Calculated properties

Crystal; Space group; System; Functional; Remark; Result
Sn3PbSe4; -; ultrathin sheet; DFT-PBEsol; doubtful; ionization energy 4.3 eV
TaTiC2(1 1 0); No. 123; 8.8 Å thick film; DFT-PBEsol; -; calculated energy band gap 0.0 eV
ε-FeSi(0 0 1); -; 6.7 Å thick film; DFT (r2SCAN); doubtful; "mean NN distance 2.280 Å; distance between the top and bottom atomic planes of the slab 5.172 Å; shortest nearest-neighbor distance 2.263 Å"
Heusler MnRh2Sn(1 1 0); -; 4.4 Å thick film; PET-OMat-S (machine-learned potential); -; surface energy 1.4 J/m^2
In3NP2(11-20); No. 156; 7.9 Å thick film; HSE06+D3(BJ); -; calculated energy band gap 1.5 eV
PdNiGe(1 0 0); No. 129; 7.3 Å thick film; MACE-MPA-0 (machine-learned potential); -; surface energy 1.4 J/m^2
Cd2HgS3; No. 156; -; DFT (r2SCAN); -; mean atomic volume 26 Å3/atom
MgAg2; Fd-3m; -; PET-OMat-S (machine-learned potential); -; "Hill-averaged shear modulus G_H 17.47 GPa; Young's modulus (Voigt–Reuss–Hill average) 48.11 GPa; elastic stiffness constant C11 77.98 GPa; elastic stiffness constant C12 58.79 GPa; elastic stiffness constant C44 26.08 GPa; frequency of the highest optical mode at Γ in the computed cell 243.6 cm⁻¹"